DFT results

Crystal; Space group; System; Functional; Remark; Result
4H-silicon carbide; -; complex formed by a vacant C site and vanadium incorporated on the Si sublattice, in its lowest form at each charge; HSE06; "the spin is unsure; it may have changed its form; not checked against measurements"; ε(0/-1) − E_VBM at ΔV/V = -1.5% (hydrostatic) 1.743 eV
HfZrO4; Pc; Y on Hf's site next to a vacancy of O, an ordered alloy, in its lowest form at each charge; HSE06; "the supercell may bias an open shell's anisotropy; not checked against measurements"; "ε(+1/0) − E_VBM at ΔV/V = -1.5% (hydrostatic) 3.865 eV; ε(+1/0) − E_VBM at ΔV/V = +1.5% (hydrostatic) 3.904 eV; ε(+1/0) − E_VBM at -2% biaxial (001) strain 3.888 eV; ε(+1/0) − E_VBM at +2% biaxial (001) strain 3.893 eV; ε(+1/0) − E_VBM under [100] uniaxial stress at -1% strain 3.869 eV; ε(+1/0) − E_VBM under [100] uniaxial stress at +1% strain 3.901 eV"